Compound; Space group; System; Theory; Remark; Electron work function [eV]
CoRh2Te4; -; (001) slab, roughly 12 angstroms thick, using the ordered phase's crystallographic axes, outermost tellurium atoms replaced by selenium; HSE06; -; 5.06
Ba3Ga4Si2; C2/m, no. 12; (110) surface, 16.2 Å slab; r2SCAN+D3(BJ); -; 3.05
Hf2TaSi2; P4/mbm; (100) surface, 10.2 Å film; r2SCAN; -; 3.98
NbIr3; P63/mmc; (10-10) surface, 9.6 Å film; r2SCAN; -; 4.57
BaIrAs2; Cmcm, no. 63; (100) surface, 11.5 Å slab; PBEsol; -; 3.39
Rh5Ni; P4/mmm; (110) surface, 5.7 Å film; HSE06; -; 4.91
Rh2NiZn3; P-3m1, no. 164; (10-10) surface, 7.2 Å slab; PBEsol; -; 4.70
BaY2Ag3; P4/mmm; (110) surface, 10.5 Å film; EV93; -; 2.45
CoAl3; P-3m1; (11-20) surface, 8.4 Å film; HSE06; doubtful; 3.93
MgSc2B6; P6/mmm, no. 191; (10-10) surface, 9.3 Å slab; mBEEF; -; 3.95
Pt3In; P6_3/mmc, no. 194; (0001) surface, 11.5 Å slab; r2SCAN+rVV10; -; 5.18
NiPt; P3m1, no. 156; (11-20) surface, 4.0 Å slab; LDA; -; 5.13
Ir2Co3Ag; P3m1, no. 156; (11-20) surface, 4.0 Å slab; HSE06; -; 4.46
CaIr2GaSi; -; (100) slab, thickness ≈ 8 Å, indices referred to the ordered cell; PBEsol; -; 4.22
Sr5CaZn6; Cmmm; (100) surface, 8.0 Å film; HISS; -; 2.78
Rh4InSn6; I-42m, no. 121; (100) surface, 10.3 Å slab; WC; -; 4.52
Mo2S2SeTe; -; bromine atom occupying a selenium lattice site in a sheet, site fraction 1/6; PBEsol; doubtful; 3.69
Ti2Ag5; I4/mmm, no. 139; (110) surface, 10.2 Å slab; BEEF-vdW; -; 4.16
AgSnBi; R-3m, no. 166; (10-11) surface, 11.5 Å slab; r2SCAN+SOC; -; 4.39
TaSn2S2Se4; C2/m; sheet, 2 layers; LDA; -; 5.56
Nb8Ir; I4/mmm; (100) surface, 19.4 Å film; vdW-DF2; -; 3.49
Hf2PdGe2; P4/mbm; (100) surface, 9.8 Å film; optB88-vdW; -; 3.80
SrMg2Rh2; P4/mbm; (100) surface, 7.8 Å film; r2SCAN; -; 3.79
Ti4Mo3; Cm, no. 8; (010) surface, 6.3 Å slab; HSE06; -; 3.52
PtTe; P6_3/mmc, no. 194; (10-10) surface, 3.7 Å slab; PBEsol; -; 4.63
ScAu5; C2/m; (010) surface, 4.1 Å film; MS1; -; 4.70
TiVRuSn; F-43m, no. 216; (110) surface, 11.1 Å slab; PBEsol; -; 4.36
Y2ScGe2; P4/mbm, no. 127; (100) surface, 14.5 Å slab; r2SCAN+SOC; -; 3.09
Heusler ScCu2Ga; Fm-3m; (110) surface, 8.6 Å film; HISS; -; 3.94
Ba2AgO4; I4/mmm, no. 139; (001) surface, 19.3 Å slab; PBEsol; -; 3.61
Ti6Pb2O; P-3m1, no. 164; (10-10) surface, 20.6 Å slab; r2SCAN+rVV10; -; 4.15
Ti5In2Sn; I4/mmm; (100) surface, 6.2 Å film; r2SCAN; -; 4.22